Calculated properties

Crystal, Symmetry, Functional, Result
C26H36N2O10Zn, "C2, No. 5", r²SCAN+rVV10, electric field gradient V_zz at N -8.96 ×10²¹ V/m²; η of the EFG at N 0.29; absolute value of eQV_zz/h at the nitrogen nucleus 4.43 MHz; highest pure quadrupole resonance frequency of nitrogen 3.64 MHz; electric field gradient V_zz at Zn -6.20 ×10²¹ V/m²; η of the EFG at Zn 0.84
Ni2AlO4, "Imma, No. 74", r²SCAN+U, electric field gradient V_zz at Al 0.82 ×10²¹ V/m²; η of the EFG at Al 0.57; absolute value of eQV_zz/h at the aluminum nucleus 2.91 MHz; highest pure quadrupole resonance frequency of aluminum 0.826 MHz